formula, symmetry, system, functional, remark, formation energy E_f [eV]
WMo2VTe8, #187, "neutral vanadium antisite on the tellurium site (site 1 of 4), pure-element reservoirs, 36-atom supercell", MACE-MPA-0 (machine-learned potential), doubtful: it includes the strain energy of another functional's geometry, 2.41
ScHf2Pt2, #127, "neutral platinum-site vacancy, pure-element reservoirs, 30-atom supercell", vdW-DF2, doubtful: it includes the strain energy of another functional's geometry, 2.80
Ir2Zn2Ga, #127, "neutral zinc-site vacancy, pure-element reservoirs, 30-atom supercell", DFT (PBEsol), -, 1.73
ScZrSnC, #187, "neutral tin interstitial, pure-element reservoirs, 32-atom supercell", DFT (PBEsol), -, 4.16
MnAu5Cu, #123, "neutral carbon interstitial, pure-element reservoirs, 28-atom supercell", MS-PBEl, doubtful: it includes the strain energy of another functional's geometry, 3.61
Mg3Al2GeO8, #8, "neutral oxygen-site vacancy (site 3 of 8), pure-element reservoirs, 28-atom supercell", SOGGA, -, 3.60
RhNiAl2, P4/mmm, "neutral Al-on-Ni antisite (next to 8 Al, 1 Ni and 5 Rh), 24-atom cell, from the pure elements", DFT (PBEsol), -, 1.54
Ti3NbC2N2, Cmmm, "neutral N-on-C antisite, 32-atom cell, from the pure elements", DFT (r2SCAN), -, -1.45
Nb2Ga3Al3, P-4m2, "neutral Ga vacancy (site 3 of 3), 32-atom cell, from the pure elements", DFT (PBEsol), -, 2.33
Ti2Ni2Ga, P4/mbm, "neutral Ti-on-Ga antisite, 30-atom cell, from the pure elements", hybrid DFT (HSE06), doubtful: it includes the strain energy of another functional's geometry, 1.58
KBiSSe, R3m, "neutral S vacancy, 28-atom cell, from the pure elements", PET-OMat-S (machine-learned potential), -, 2.25
ordered CdS0.875Se0.125, #25, "neutral sulfur antisite on the cadmium site (site 5 of 6), pure-element reservoirs, 32-atom supercell", DFT (LDA), doubtful: it includes the strain energy of another functional's geometry, 2.89
Cd2ZnSSe2, Pm, "neutral Cd vacancy (site 1 of 4), 48-atom cell, from the pure elements", AM05, doubtful: it includes the strain energy of another functional's geometry, 3.31
YbPt2B, #180, "neutral ytterbium-site vacancy, pure-element reservoirs, 36-atom supercell", r2SCAN+SOC, doubtful: it includes the strain energy of another functional's geometry, 4.54
SrMg6Au4, #187, "neutral magnesium-site vacancy (12-fold site), pure-element reservoirs, 33-atom supercell", vdW-DF3-opt2, doubtful: it includes the strain energy of another functional's geometry, 1.21
Ca3LaNi8, R3m, "neutral Ca vacancy (next to 1 Ca, 3 La and 12 Ni), 36-atom cell, from the pure elements", DFT (r2SCAN), -, 0.21
Na2PbCdCl6, #146, "neutral lead antisite on the sodium site (site 2 of 2), pure-element reservoirs, 30-atom supercell", DFT (PBEsol), -, 3.27
Ba2LaPd4Sn3, #115, "neutral tin interstitial, pure-element reservoirs, 30-atom supercell", DFT (r2SCAN), -, 1.11
SnGe10Si, #8, "neutral silicon interstitial, pure-element reservoirs, 36-atom supercell", LAK, doubtful: it includes the strain energy of another functional's geometry, 4.27
Y6PdIn2, #189, "neutral boron interstitial, pure-element reservoirs, 27-atom supercell", DFT (PBEsol), -, 0.19
Ti5Nb5Mo2, #12, "neutral titanium-site vacancy (next to 6 Mo, 6 Nb and 2 Ti), pure-element reservoirs, 36-atom supercell", hybrid DFT (HSE06), doubtful: it includes the strain energy of another functional's geometry, 3.34
Ga2Te2BrI, Cm, "neutral I-on-Br antisite, 36-atom cell, from the pure elements", vdW-DF2, doubtful: it includes the strain energy of another functional's geometry, 0.48
Cd5ZnSTe5, Pmm2, "neutral Cd interstitial, 24-atom cell, from the pure elements", DFT (r2SCAN), doubtful, 1.98
Sn2Pt3S3Se7, #156, "neutral selenium-site vacancy (site 4 of 7), pure-element reservoirs, 45-atom supercell", PET-MAD-S 1.6 (machine-learned potential), doubtful: it includes the strain energy of another functional's geometry, 2.06